rutile GeO2 in P42/mnm, interstitial vanadium (V, which isn't a vacancy), in the lowest form on its migration path | PBEsol (remark: the supercell may bias an open shell's anisotropy; not checked against measurements) | lowest eigenvalue of the elastic dipole tensor in charge state +2, with the Fermi level at the VBM (positive for lattice expansion) 16.5 eV | middle principal elastic dipole moment at charge +2, Fermi level at VBM (sign convention: positive expands the crystal) 19.7 eV | highest elastic dipole principal value for the defect with charge +2, Fermi level at the top of the valence band (expansion positive) 37.5 eV
OH-terminated amorphous Al2O3 (7.2 OH nm⁻²), N atom (in C16H41N4Ta; bonded to H, 2 C and Ta) of reacted Ta(NtBu)(NEt2)3 (turned into C16H41N4Ta (with H2 from the slab, on O)), coverage 0.45 per nm² | r²SCAN+rVV10 (remark: one small patch, and a learned potential made the glass; the surface is metastable, as it has a lower form; other products may be lower) | length of the N–H bond 1.02 Å | length of the N–C bond 1.49 Å | length of the N–Ta bond 2.32 Å | height above the topmost non-hydrogen atom of the adsorbate-free surface 1.3 Å
clean Mo(110), band of the antisymmetric deformation of CH3 bonded to N (the lower in wavenumber of 2 such; 2 modes per cell) at the reacting site before the step NMe2* → NMe* + CH3* (earlier: NMe2 is adsorbed alone), 1.1 nm² cell | PBEsol (remark: such values missed their lab check in r2SCAN+rVV10) | harmonic vibrational frequency (intensity-weighted average) 1299 cm⁻¹
the aqueous cleavage of the Si-O bond of SiH2(SiH3)-OH (a cluster model of silicon) by water (helped by H3PO4), 3 further explicit waters, etchant at 1 mol/L, associative path | PBE0-D3(BJ)/SMD//B3LYP-D4 (remark: this method missed its lab check) | free energy of activation ΔG_act (25 °C, max. rise from reactants or any prior minimum) 61.2 kJ mol⁻¹ | log10(k_Eyring/s⁻¹) per bond at 25 °C with 1 mol/L etchant 2.1
monoclinic HfO2 in P21/c, vacancy of O next to a vacancy of O, on the O site with 4 Hf neighbours at a mean 2.20 Å and the O site with 3 Hf neighbours at a mean 2.08 Å, net spin 1 μB at charge +1 and 0 μB at charge 0 | HISS (remark: such values missed their lab check) | PL band width W(0 K) for electron capture by the +1 state 0.44 eV
amorphous In-Ga-Zn oxide (In:Ga:Zn = 3:1:1), Zn atom (neighbours O at 1.93, 1.96 and 2.03 Å; H at 1.75 Å; nearest metal Ga at 2.89 Å; 1.75 Å from the defect) at an O vacancy with one H 2.2 Å away (charge 0; as H on metal; the missing O was bonded to 2 In and 1 Ga; the metals nearest to the vacant site are In at 1.7 Å, Ga at 1.9 Å, In at 2.9 Å, Zn at 3.2 Å and In at 3.4 Å) | LAK on r²SCAN geometries (remark: not checked against measurements; a learned potential made the glass; it may ionize in a larger cell; the isotropic part lacks core polarization; this form is never the stable one in HSE06) | isotropic ⁶⁷Zn hyperfine coupling constant 49.8 MHz | ⁶⁷Zn hyperfine tensor eigenvalue closest to zero 45.1 MHz | principal value of A(⁶⁷Zn) with the second-largest magnitude 45.6 MHz | largest-magnitude principal value of the ⁶⁷Zn hyperfine tensor 58.6 MHz
amorphous In-Ga-Zn oxide (In:Ga:Zn = 10:1:1), O atom (bonded to 4 In; 3.50 Å from the defect) at interstitial H (charge -1; as H on metal; nearest metals In at 1.9 Å, In at 2.2 Å, Ga at 2.9 Å, Zn at 2.9 Å and In at 3.1 Å) | HSE06 on r²SCAN geometries (remark: such values missed their lab check; a learned potential made the glass; usually not the lowest form at this charge; the sign means little, as η is near 1) | ¹⁷O QCC (C_Q) 2.41 MHz
ZrN in Fm-3m, cubic, free-standing [100] nanowire (d = 0.45 nm), 6 atoms per repeat, as Zr3N3, 300 K, current along the wire | PBEsol + non-self-consistent spin-orbit coupling on rescaled r²SCAN geometries (remark: not checked against measurements; run without spin, though it may be magnetic) | ballistic conductance Gb 1.44 G₀ | Sharvin conductance per unit cross section GSh/A 0.720 ×10¹⁵ S/m² | ballistic conductance per unit area relative to bulk 0.684 | conductivity normalised by its bulk value at the same constant τ 0.346
diffusion of the pair of substitutional Ti and a vacancy on Si sites along the (011) twin boundary in MnP-type NiSi | RPBE (remark: not checked against measurements) | barrier height for diffusive migration along [100] 1.43 eV | barrier height for diffusive migration along [01-1] 1.43 eV | lowest-direction migration energy relative to bulk 0.37 eV | migration barrier in the easiest direction minus the bulk's, plus the segregation energy 0.04 eV
mixed H/Cl-terminated Ge(100)-(2×1), made from the one-H-per-dimer-atom surface by replacing 1.6 H per nm² with Cl, 1.28 nm² cell | r²SCAN+rVV10 (remark: this method missed its lab check on level shifts) | HOMO level of the slab's upper half relative to vacuum -5.49 eV | lowest unoccupied eigenvalue of the upper half of the slab, aligned to the vacuum level -4.11 eV
gas-phase dissociative electron attachment e⁻ + CoH(chd) → Co(chd) + H⁻, chd: 1,3-cyclohexadiene | CCSD(T)//ωB97X-D3(BJ) (remark: not checked against measurements; spin-contaminated; a ground state's spin is unsure) | thermochemical reaction threshold ΔE(0 K) 2.42 eV
amorphous In-Ga-Zn oxide (In:Ga:Zn = 1:2:1), Ga atom (bonded to 4 O at 1.81 to 1.92 Å), defect-free, quenched sample 7 | r²SCAN with semicore states (remark: such values missed their lab check; a learned potential made the glass; the sign means little, as η is near 1) | ⁷¹Ga quadrupolar coupling constant C_Q -18.7 MHz